Crystal; Space group; Functional; Effective mass of electrons [m_e]
ZnSiAsP; Cc, no. 9; DFT-r2SCAN; 0.37